| crystal | space group | functional | net magnetic moment μ [Bohr magnetons per atom] |
|---|---|---|---|
| Re2BeSi3 | P4mm | r²SCAN | 0.00 |